reaction Al(N(CH3)2)3* + Ti(N(CH3)2)2Cl2* → Al(N(CH3)2)3Cl* + Ti(N(CH3)2)2Cl* on Al-terminated γ-TiAl(110) | harmonic transition-state theory on RPBE//rev-vdW-DF2 | log₁₀(k1/s⁻¹), forward step, per site with θ = 1 for each adsorbed reactant, T = 200 °C -4.6 | log₁₀(k1/s⁻¹), forward step, per site with θ = 1 for each adsorbed reactant, T = 300 °C -1.5 | log₁₀(k1/s⁻¹), forward step, per site with θ = 1 for each adsorbed reactant, T = 400 °C 0.7 | log10 of the reverse rate constant in s⁻¹ at 300 °C, per site at unit coverages -1.5
reaction dmpd* + O* → CH3C(CH2)CHC(CH2)CH2* + OH* on Ru(10-15), dmpd: 2,4-dimethylpentadienyl | harmonic transition-state theory on rev-vdW-DF2 (remark: this method missed its lab check on barriers) | log₁₀(k1/s⁻¹), forward step, per site with θ = 1 for each adsorbed reactant, T = 200 °C -4.5 | log₁₀(k1/s⁻¹), forward step, per site with θ = 1 for each adsorbed reactant, T = 300 °C -1.5 | log₁₀(k1/s⁻¹), forward step, per site with θ = 1 for each adsorbed reactant, T = 400 °C 0.7 | log10 of the reverse rate constant in s⁻¹ at 300 °C, per site at unit coverages 0.8
surface reaction CH₃C(O)₂CHC(CH₃)O(ads) + O(ads) → CH₃C(O)₂CHC(CH₂)O(ads) + OH(ads) on Mo(111) | harmonic transition-state theory on RPBE//rev-vdW-DF2 | log₁₀(k1/s⁻¹), forward step, per site with θ = 1 for each adsorbed reactant, T = 200 °C 8.8 | log₁₀(k1/s⁻¹), forward step, per site with θ = 1 for each adsorbed reactant, T = 300 °C 9.4 | log₁₀(k1/s⁻¹), forward step, per site with θ = 1 for each adsorbed reactant, T = 400 °C 9.9 | log10 of the reverse rate constant in s⁻¹ at 300 °C, per site at unit coverages 10.1
the reaction CH3CHCH2* → CH3CHCH* + H* on Si-terminated C54-TiSi2(111) | harmonic transition-state theory on r²SCAN+rVV10//rev-vdW-DF2 (remark: the same calculation in rev-vdW-DF2 missed its lab check on barriers) | log10 of the rate constant of the forward reaction in s⁻¹ at 200 °C 6.4 | log10 of the rate constant of the forward reaction in s⁻¹ at 300 °C 7.6 | log10 of the rate constant of the forward reaction in s⁻¹ at 400 °C 8.5 | log10 of the reverse rate constant in s⁻¹ at 300 °C, per site at unit coverages 6.3 | log10 of the fraction of gas-phase collisions with the surface that lead to reaction at 300 °C -3.4
reaction CH3NCH* → CH3N* + CH* on Mo/Si-terminated tetragonal MoSi2(110) | harmonic transition-state theory on rev-vdW-DF2 (remark: this method missed its lab check on barriers) | log10 of the rate constant of the forward reaction in s⁻¹ at 200 °C 0.9 | log10 of the rate constant of the forward reaction in s⁻¹ at 300 °C 3.1 | log10 of the rate constant of the forward reaction in s⁻¹ at 400 °C 4.7 | log10 of the reverse rate constant in s⁻¹ at 300 °C, per site at unit coverages -6.7
dissociation of adsorbed Ta(NH₂)Cl₃ to adsorbed TaCl₃ and NH₂ on N-terminated ε-TaN(101̄1) | harmonic transition-state theory on RPBE//rev-vdW-DF2 | log10 of the rate constant of the forward reaction in s⁻¹ at 200 °C 9.4 | log10 of the rate constant of the forward reaction in s⁻¹ at 300 °C 10.1 | log10 of the rate constant of the forward reaction in s⁻¹ at 400 °C 10.6 | log10 of the reverse rate constant in s⁻¹ at 300 °C, per site at unit coverages 5.1
CCC(a) → C2(a) + C(a) on the iridium (211) surface | harmonic transition-state theory on r²SCAN+rVV10//rev-vdW-DF2 (remark: the same calculation in rev-vdW-DF2 missed its lab check on barriers; the barrier may be too low, as DFT didn't follow the whole path) | log10 of the rate constant of the forward reaction in s⁻¹ at 200 °C -0.4 | log10 of the rate constant of the forward reaction in s⁻¹ at 300 °C 1.9 | log10 of the rate constant of the forward reaction in s⁻¹ at 400 °C 3.6 | log10 of the reverse rate constant in s⁻¹ at 300 °C, per site at unit coverages -6.0
loss of one H atom from adsorbed CH₃CHCHC to the Al/Rh-terminated RhAl(110) surface, leaving CH₂CHCHC* and H* | harmonic transition-state theory on rev-vdW-DF2 (remark: this method missed its lab check on barriers; the barrier may be far too high, as the path may not begin at the reactant's lowest pose) | log10 of the rate constant of the forward reaction in s⁻¹ at 200 °C 5.8 | log10 of the rate constant of the forward reaction in s⁻¹ at 300 °C 7.0 | log10 of the rate constant of the forward reaction in s⁻¹ at 400 °C 8.0 | log10 of the reverse rate constant in s⁻¹ at 300 °C, per site at unit coverages 6.5
the reaction Mo(N(CH3)2)4* → Mo(CH3NCH2)(N(CH3)2)3* + H* on Mo/N-terminated β-Mo2N(001) | harmonic transition-state theory on RPBE//rev-vdW-DF2 | log10 of the rate constant of the forward reaction in s⁻¹ at 200 °C 6.1 | log10 of the rate constant of the forward reaction in s⁻¹ at 300 °C 7.3 | log10 of the rate constant of the forward reaction in s⁻¹ at 400 °C 8.1 | log10 of the reverse rate constant in s⁻¹ at 300 °C, per site at unit coverages 3.6 | log10 of the fraction of gas-phase collisions with the surface that lead to reaction at 300 °C -11.8
the reaction CH2CHCH2* → CH2CHCH* + H* on Si-terminated PtSi(011) (axes b < a < c) | harmonic transition-state theory on rev-vdW-DF2 (remark: this method missed its lab check on barriers) | log10 of the rate constant of the forward reaction in s⁻¹ at 200 °C 3.0 | log10 of the rate constant of the forward reaction in s⁻¹ at 300 °C 4.8 | log10 of the rate constant of the forward reaction in s⁻¹ at 400 °C 6.1 | log10 of the reverse rate constant in s⁻¹ at 300 °C, per site at unit coverages 0.5
loss of one H atom from adsorbed Ni(CH₂CHCH₂)₂ to the Al/Ni-terminated NiAl(110) surface, leaving Ni(CH₂CHCH₂)(CH₂CHCH)* and H* | harmonic transition-state theory on optB88-vdW//rev-vdW-DF2 (remark: the same calculation in rev-vdW-DF2 missed its lab check on barriers) | log10 of the rate constant of the forward reaction in s⁻¹ at 200 °C 6.0 | log10 of the rate constant of the forward reaction in s⁻¹ at 300 °C 7.3 | log10 of the rate constant of the forward reaction in s⁻¹ at 400 °C 8.2 | log10 of the reverse rate constant in s⁻¹ at 300 °C, per site at unit coverages 3.6 | log10 of the fraction of gas-phase collisions with the surface that lead to reaction at 300 °C -2.0
the reaction Al(N(CH3)2)Br* → AlBr* + N(CH3)2* on Al-terminated Al3Ta(110) | harmonic transition-state theory on optB88-vdW//rev-vdW-DF2 (remark: the same calculation in rev-vdW-DF2 missed its lab check on barriers) | log10 of the rate constant of the forward reaction in s⁻¹ at 200 °C 1.3 | log10 of the rate constant of the forward reaction in s⁻¹ at 300 °C 3.4 | log10 of the rate constant of the forward reaction in s⁻¹ at 400 °C 4.9
reaction TiCp(NH)Cl* → TiCp(NH)* + Cl* on N/Ti-terminated TiN(100) | harmonic transition-state theory on r²SCAN+rVV10//rev-vdW-DF2 (remark: the same calculation in rev-vdW-DF2 missed its lab check on barriers) | log10 of the rate constant of the forward reaction in s⁻¹ at 200 °C 2.7 | log10 of the rate constant of the forward reaction in s⁻¹ at 300 °C 4.5 | log10 of the rate constant of the forward reaction in s⁻¹ at 400 °C 5.8 | log10 of the reverse rate constant in s⁻¹ at 300 °C, per site at unit coverages 9.8
surface reaction SiClF₃* → SiF₃* + Cl* on the Ni-terminated δ-Ni₂Si(100) surface (axes b < a < c) | harmonic transition-state theory on rev-vdW-DF2 (remark: this method missed its lab check on barriers) | log10 of the rate constant of the forward reaction in s⁻¹ at 200 °C 8.9 | log10 of the rate constant of the forward reaction in s⁻¹ at 300 °C 9.5 | log10 of the rate constant of the forward reaction in s⁻¹ at 400 °C 9.9 | log10 of the reverse rate constant in s⁻¹ at 300 °C, per site at unit coverages 1.6 | log10 of the fraction of gas-phase collisions with the surface that lead to reaction at 300 °C -2.6
the reaction SiHF2* → SiF2* + H* on Rh(211) | harmonic transition-state theory on r²SCAN+rVV10//rev-vdW-DF2 (remark: the same calculation in rev-vdW-DF2 missed its lab check on barriers; the saddle is mainly another motion than the bond's breaking; the slab's lower magnetic state isn't used) | log10 of the rate constant of the forward reaction in s⁻¹ at 200 °C 11.9 | log10 of the rate constant of the forward reaction in s⁻¹ at 300 °C 11.9 | log10 of the rate constant of the forward reaction in s⁻¹ at 400 °C 12.0 | log10 of the reverse rate constant in s⁻¹ at 300 °C, per site at unit coverages -0.5
reaction AlH(EtCp)* → Al(EtCp)* + H* on Al/Co-terminated CoAl(110) | harmonic transition-state theory on rev-vdW-DF2 (remark: this method missed its lab check on barriers) | log10 of the rate constant of the forward reaction in s⁻¹ at 200 °C 12.9 | log10 of the rate constant of the forward reaction in s⁻¹ at 300 °C 12.9 | log10 of the rate constant of the forward reaction in s⁻¹ at 400 °C 13.0 | log10 of the reverse rate constant in s⁻¹ at 300 °C, per site at unit coverages 6.6